crystal, space group, theory, reflectance at 450 nm [%], reflectance at 550 nm [%], reflectance at 633 nm [%], reflectance at 650 nm [%]
BaAg2Bi2O6, C2/m, DFT (r2SCAN), 12, 13, 12, 13
Lu3GaSe2, Immm, DFT (r2SCAN), 34, 36, 39, 40
Pt8Ga2Sn, C2/m, DFT (r2SCAN), 51, 56, 60, 61
Mg2Co6C, Fm-3m, DFT (r2SCAN), 55, 56, 56, 57
TiPTe, Immm, DFT (r2SCAN), 51, 47, 46, 46
ScPt5Al, P4/mmm, DFT (r2SCAN), 65, 56, 56, 57
Ba6Ag5Bi, Immm, DFT (r2SCAN), 45, 37, 42, 43
ZrCoAl5, P4/mmm, DFT (r2SCAN), 48, 45, 48, 49
V5Mn4Pd, P4/mmm, DFT (r2SCAN), 50, 49, 52, 52
Y3Ag4Ga2, C2/m, DFT (r2SCAN), 36, 57, 62, 62
Y2CO, C2/c, DFT (r2SCAN), 26, 27, 28, 28
PrAlSi2, P-3m1, DFT (r2SCAN), 48, 50, 52, 52
Hf3SnN2, P63/mmc, DFT (r2SCAN), 60, 62, 64, 65
Hf3Rh2Pd, P4/mmm, DFT (r2SCAN), 26, 48, 56, 59
ZrNiBi, F-43m, DFT (r2SCAN), 47, 47, 42, 41
Y2GaAl, Fm-3m, DFT (r2SCAN), 63, 61, 62, 62
CaAu4Ga4, P42/nmc, DFT (r2SCAN), 64, 68, 70, 70
SrZn3In9, C2/m, DFT (r2SCAN), 85, 83, 83, 83
SrPd3Bi2, C2/m, DFT (r2SCAN), 45, 47, 50, 51
CuAu2Zn3, Cmmm, DFT (r2SCAN), 63, 72, 76, 77
ScTiFe4, F-43m, DFT (r2SCAN), 53, 60, 64, 63
BaLa4Sb5, Immm, r²SCAN+rVV10, 34, 29, 30, 30
triiron silicide, Pm-3n, DFT (r2SCAN), 64, 60, 58, 58
Ca2LaZn4Si4, Immm, DFT (r2SCAN), 53, 44, 44, 43
NbZnAl2, P4/mmm, DFT (r2SCAN), 44, 41, 49, 50
Ca2PdP, P2_1/m, DFT (r2SCAN), 40, 44, 41, 40
HfAuGa2, P4/mmm, DFT (r2SCAN), 54, 55, 54, 53
Eu3Cu2Zn2P4, P-3m1, DFT (r2SCAN), 41, 40, 37, 36
ScTiCu4ZnGa, P4/mmm, DFT (r2SCAN), 38, 39, 46, 48
La2PdPt3Ge4, P-4m2, DFT (r2SCAN), 43, 42, 51, 53
Y3Mg2Zn, P4/mmm, DFT (r2SCAN), 50, 53, 54, 54
NiV2S4, Fd-3m, DFT (r2SCAN), 35, 34, 34, 33